## Ba$_{4}$PI$_{4}$Br (space group No. 12), under biaxial strain of -0.8% in the (100) plane
DFT-r2SCAN results
lowest zone-center optical phonon frequency (negative if imaginary): 18.54 1/cm
average high-frequency dielectric constant: 3.814
directionally averaged long-wavelength refractive index: 1.953

## CoHf$_{2}$ (space group No. 140)
DFT-PBEsol results
lowest zone-center optical phonon frequency (negative if imaginary): 72.67 1/cm

## Cu$_{3}$AgNi (space group No. 44), under biaxial strain of -3% in the (001) plane
DFT-r2SCAN results
lowest zone-center optical phonon frequency (negative if imaginary): 99.38 1/cm

## TiPtCu4 (space group F-43m)
PET-OMat-S (machine-learned potential) results
lowest zone-center optical phonon frequency (negative if imaginary): 73.48 1/cm

## CrB-type VB, under biaxial strain of -1.2% in the (100) plane
DFT-PBEsol results
lowest zone-center optical phonon frequency (negative if imaginary): 297.7 1/cm

## kesterite-type SnZnCu$_{2}$Se$_{4}$, under +3% shear between [110] and [001]
DFT-PBEsol results
lowest zone-center optical phonon frequency (negative if imaginary): 58.73 1/cm

## black orthorhombic PbCsI$_{3}$, under uniaxial strain of -1.6% in the [100] direction
CHGNet 0.3.0+D3(BJ) (machine-learned potential) results
lowest zone-center optical phonon frequency (negative if imaginary): 13.56 1/cm

## Ag$_{5}$Pt (space group No. 189)
DFT-PBEsol results
lowest zone-center optical phonon frequency (negative if imaginary): 70.67 1/cm
phonon resistivity ρ$_{ph}$ perpendicular to c at T = 300 K: 2.594 μΩ cm
c-axis electron-phonon resistivity at 300 K: 2.980 μΩ cm
λ$_{e}$-ph: 0.116
electron mean free path at 300 K: 40.18 nm

## GaB$_{2}$P$_{3}$ (space group No. 44)
MACE-MPA-0 (machine-learned potential) results
lowest zone-center optical phonon frequency (negative if imaginary): 123.8 1/cm

## IrSiSe (space group No. 14)
PET-MAD-S 1.6 (machine-learned potential) results
lowest zone-center optical phonon frequency (negative if imaginary): 99.43 1/cm
average lattice thermal conductivity at 300 K: 23.96 W m-1 K-1
average κ$_{L}$ at 300 K (isotopically pure): 24.48 W m-1 K-1

## ZnSiN$_{2}$ (space group No. 166)
DFT-HSE06 results
lowest zone-center optical phonon frequency (negative if imaginary): 114.5 1/cm

## AlPt$_{2}$Zr$_{2}$Sb (space group No. 122), with the lattice vectors of Zr$_{2}$Ni$_{2}$AlSb
DFT-HSE06 results
lowest zone-center optical phonon frequency (negative if imaginary): 118.0 1/cm

## PdSe2 (space group P21/c), -1% biaxial strain in the (001) plane
rVV10 results
lowest zone-center optical phonon frequency (negative if imaginary): 65.75 1/cm

## HfCd$_{2}$O$_{4}$ (space group No. 12), +2.25% biaxial strain in (001), no Poisson relaxation
DFT-r2SCAN results
lowest zone-center optical phonon frequency (negative if imaginary): 54.10 1/cm

## BiInS$_{4}$ (space group No. 13)
DFT-HSE06 results
lowest zone-center optical phonon frequency (negative if imaginary): -75.60 1/cm

## Sn$_{4}$CuPd$_{2}$ (space group No. 166), pressure: 3 GPa
PET-OMAD-S (machine-learned potential) results
lowest zone-center optical phonon frequency (negative if imaginary): 61.49 1/cm

## Ga$_{5}$RuHf (space group No. 123)
DFT-PBEsol results
lowest zone-center optical phonon frequency (negative if imaginary): 89.19 1/cm
phonon resistivity ρ$_{ph}$ perpendicular to c at T = 300 K: 19.35 μΩ cm
c-axis electron-phonon resistivity at 300 K: 27.95 μΩ cm
λ$_{e}$-ph: 0.556
electron mean free path at 300 K: 5.656 nm

## BiGaMg$_{2}$O$_{6}$ (space group No. 146), -4.5% biaxial strain in (10$\bar{1}$0), no Poisson relaxation
DFT-PBEsol results
lowest zone-center optical phonon frequency (negative if imaginary): 185.8 1/cm
average high-frequency dielectric constant: 4.870
directionally averaged long-wavelength refractive index: 2.207

## ZnBeTe$_{2}$ (space group No. 160)
DFT-PBEsol results
lowest zone-center optical phonon frequency (negative if imaginary): 52.56 1/cm
average lattice thermal conductivity at 300 K: 21.65 W m-1 K-1
κ$_{L}$ perpendicular to c at 300 K: 23.09 W m-1 K-1
κ$_{L}$ along the c axis at 300 K: 18.78 W m-1 K-1
average κ$_{L}$ at 300 K (isotopically pure): 23.68 W m-1 K-1

## Rh$_{2}$ZrSc (space group No. 225)
SG4 results
lowest zone-center optical phonon frequency (negative if imaginary): 126.5 1/cm

## MgRbCl$_{3}$ (space group No. 221), under biaxial strain of -1% in the (110) plane
r²SCAN+D4 results
lowest zone-center optical phonon frequency (negative if imaginary): 74.70 1/cm
average high-frequency dielectric constant: 2.735
directionally averaged long-wavelength refractive index: 1.654

## LaRbK$_{2}$I$_{6}$ (space group No. 146)
DFT-PBEsol results
lowest zone-center optical phonon frequency (negative if imaginary): 22.21 1/cm

## SnHf$_{2}$S$_{4}$Se$_{2}$ (space group No. 164), under +3.6% shear between [0001] and [1$\bar{1}$00]
rVV10 results
lowest zone-center optical phonon frequency (negative if imaginary): 12.79 1/cm

## InRbSe (space group No. 63), +2% strain along [010], no Poisson relaxation
DFT-PBEsol results
lowest zone-center optical phonon frequency (negative if imaginary): 42.43 1/cm